First-principles data

hexagonal Au1 Ba2 Cu1 (P6₃/mmc), under uniaxial strain of -1.5% in the [11̄00] direction / r2SCAN / lowest optical phonon at the zone centre (negative if imaginary): 10.21 cm⁻¹
Pb2SSe (I41/amd), at 3 GPa / r2SCAN / lowest optical phonon at the zone centre (negative if imaginary): 38.71 cm⁻¹
B20 MnSi (P213), +2.25% biaxial strain in the (001) plane, other dimensions held / r2SCAN / lowest optical phonon at the zone centre (negative if imaginary): 180.1 cm⁻¹
tetragonal Ag1 Cu2 S4 Sb1 (I4̄2m) / LDA / lowest optical phonon at the zone centre (negative if imaginary): 44.26 cm⁻¹
trigonal O6 Te1 Ti1 Zn1 (P312) / r2SCAN / lowest optical phonon at the zone centre (negative if imaginary): 69.28 cm⁻¹ / mean electronic relative permittivity: 4.710 / long-wavelength refractive index (mean over directions): 2.170 / birefringence (extraordinary less ordinary index): -0.325
orthorhombic O2 Ti3 V1 Zr2 (Imm2), under uniaxial strain of -3.6% in the [010] direction / PET-MAD-S 1.6 (machine-learned potential) / lowest optical phonon at the zone centre (negative if imaginary): 123.6 cm⁻¹
cubic ordered Ge₀.₅Si₂.₅N₄ (F4̄3m) / r2SCAN / lowest optical phonon at the zone centre (negative if imaginary): 294.7 cm⁻¹ / mean lattice thermal conductivity at 300 K: 82.00 W/(m K) / mean lattice thermal conductivity at 300 K with a single isotope of each element: 87.49 W/(m K)
tetragonal Ag1 Rh2 Y3 (P4/mmm), (001) plane strained biaxially by +1.5% / r2SCAN / lowest optical phonon at the zone centre (negative if imaginary): 52.34 cm⁻¹
Ti2PtRhCu2Al2 (P-4m2) / PBEsol / lowest optical phonon at the zone centre (negative if imaginary): 63.07 cm⁻¹ / resistivity from phonons at 300 K (in the basal plane): 76.44 μΩ cm / resistivity from phonons at 300 K (along c): 77.01 μΩ cm / electron-phonon coupling constant λ: 0.568 / electrons' mean free path at 300 K: 2.126 nm
orthorhombic Mo4 N3 (Cmmm) / PBEsol / lowest optical phonon at the zone centre (negative if imaginary): 161.0 cm⁻¹
YPb2SbO6 (C2/m), +1.5% shear strain between [001] and [010] / HSE06 / lowest optical phonon at the zone centre (negative if imaginary): -52.44 cm⁻¹
tetragonal Ga2 Ti1 Zn1 (P4/mmm), in the unit cell of MgTiGa₂ / HSE06 / lowest optical phonon at the zone centre (negative if imaginary): 129.3 cm⁻¹
SiGe (Imm2), -1.6% biaxial strain in the (001) plane / Tersoff (force field) / lowest optical phonon at the zone centre (negative if imaginary): 185.5 cm⁻¹
tetragonal La1 Si2 Zn2 (P4/mmm) / HSE06 / lowest optical phonon at the zone centre (negative if imaginary): 67.08 cm⁻¹
rhombohedral Ag1 F6 K1 (R3̄m), at 4.5 GPa / PBEsol / lowest optical phonon at the zone centre (negative if imaginary): -75.83 cm⁻¹ / mean electronic relative permittivity: 3.631 / long-wavelength refractive index (mean over directions): 1.905
AgAlSe2 (R-3m) / LDA / lowest optical phonon at the zone centre (negative if imaginary): 69.67 cm⁻¹
half-Heusler MnCoTe / r2SCAN / lowest optical phonon at the zone centre (negative if imaginary): 184.7 cm⁻¹
SnBr3 (C2/m) / LDA / lowest optical phonon at the zone centre (negative if imaginary): 22.62 cm⁻¹
MgScIrPb (F-43m) / MACE-MPA-0 (machine-learned potential) / lowest optical phonon at the zone centre (negative if imaginary): 58.39 cm⁻¹
rhombohedral ordered Cd₀.₂₅Hg₀.₇₅S (R3m), at 0.5 GPa / r2SCAN / lowest optical phonon at the zone centre (negative if imaginary): 19.26 cm⁻¹
monoclinic ordered Sn₀.₅Ge₀.₅ (C2/m) / PET-OMat-S (machine-learned potential) / lowest optical phonon at the zone centre (negative if imaginary): 39.61 cm⁻¹
monoclinic ordered In₀.₇₅Al₀.₂₅P (Pm) / CHGNet 0.3.0 (machine-learned potential) / lowest optical phonon at the zone centre (negative if imaginary): 20.78 cm⁻¹
WNi4 (I4/m) / PBEsol / lowest optical phonon at the zone centre (negative if imaginary): 182.2 cm⁻¹
monoclinic Au2 Mo1 (C2/c) / PBEsol / lowest optical phonon at the zone centre (negative if imaginary): -97.56 cm⁻¹
tetragonal C4 Mo1 Nb1 Ti2 (P4mm) / PET-MAD-S 1.6 (machine-learned potential) / lowest optical phonon at the zone centre (negative if imaginary): 104.5 cm⁻¹
In3GaAs2Sb2 (Pmm2) / PET-OMAD-S (machine-learned potential) / lowest optical phonon at the zone centre (negative if imaginary): 41.61 cm⁻¹ / mean lattice thermal conductivity at 300 K: 8.084 W/(m K) / mean lattice thermal conductivity at 300 K with a single isotope of each element: 8.112 W/(m K)
hexagonal As2 Au1 Ba2 Li1 (P6̄m2), (101̄0) plane strained biaxially by +2%, remaining dimensions unchanged / PET-OMat-S (machine-learned potential) / lowest optical phonon at the zone centre (negative if imaginary): 54.85 cm⁻¹
chalcopyrite BeGeN₂ / PBEsol / lowest optical phonon at the zone centre (negative if imaginary): 256.4 cm⁻¹ / mean electronic relative permittivity: 5.289 / long-wavelength refractive index (mean over directions): 2.300 / birefringence (extraordinary less ordinary index): 0.017
delta-Pd₂Al₃ (P3̄m1) / HSE06 / lowest optical phonon at the zone centre (negative if imaginary): 148.3 cm⁻¹
orthorhombic F6 N1 O2 Os1 (Cmmm), at 6 GPa / HSE06+D3(BJ) / lowest optical phonon at the zone centre (negative if imaginary): -43.41 cm⁻¹
In2Al2As3Sb (R3m), +3% uniaxial strain along [1-100] / PBEsol / lowest optical phonon at the zone centre (negative if imaginary): 28.83 cm⁻¹
orthorhombic Ge1 Ni1 Pt1 Si1 (Pmm2), at 5 GPa / HSEsol / lowest optical phonon at the zone centre (negative if imaginary): 140.7 cm⁻¹